DFT results

Fe3SnC (space group No. 221), In_Sn, substituted fraction x = 1/8 by PBEsol → spin polarisation near the Fermi level -2.19 %, largest spin moment on one atom 0.457 μB
BaSrZn2 (space group R3m), La substituting for Ba, 1 in 7 by r2SCAN → density of states within about 0.4 eV of the Fermi level 0.947 states/eV per atom
(010)-oriented VNb2TaO8 surface (space group No. 44), slab thickness = 6.8 Å by PBEsol (remark: not the ground state) → net moment 0.18 μB per atom
Sc2Ga8Al (space group No. 123), V_Al^0, pure-element reservoirs, 44-atom supercell by HSE06 (remark: doubtful: it includes the strain energy of another functional's geometry) → defect formation energy -0.05 eV
LaRhPdGa2 (space group No. 129) by rev-vdW-DF2 → density of states within about 0.4 eV of the Fermi level 0.551 states/eV per atom
Ta2NbSbO10 (space group No. 6) by PBEsol → mean distance from Nb to its 5 nearest neighbours 1.920 Å, mean distance from Sb to its 5 nearest neighbours 1.944 Å
InGaB2As4 (space group P1), (010) surface, 7.4 Å film by r2SCAN → ionization potential 5.20 eV
(100)-oriented VFePt2 surface (space group No. 59), slab thickness = 4.3 Å by PBEsol (remark: doubtful) → net moment 0.42 μB per atom
Mn3Rh2Pt (space group No. 164) by PBEsol → bulk modulus 200 GPa
NbWPd2Si2 (space group P21/m), (010) surface, 7.4 Å film by PBEsol → surface energy 2.48 J/m²
Mn2IrAl (space group No. 216) by HSE06 (remark: doubtful: it includes the strain energy of another functional's geometry) → energy of formation -0.52 eV per atom
ZnHgSeTe (space group No. 5) by r2SCAN → energy of formation -0.44 eV per atom
Ga2Ge2O7 (space group No. 12) by HSE06 → shortest distance between two atoms 1.703 Å
potassium trithiotellurite (space group No. 14) by HSE06 (remark: doubtful: it includes the strain energy of another functional's geometry) → energy of formation -0.80 eV per atom
(100)-oriented HfPt7 surface (space group No. 139), slab thickness = 3.9 Å by r2SCAN → work function 5.32 eV
V4ZnGeC2 (space group P-6m2), B substituting for C, 1 in 8 by rVV10 (remark: doubtful: it includes the strain energy of another functional's geometry) → substitution energy 0.60 eV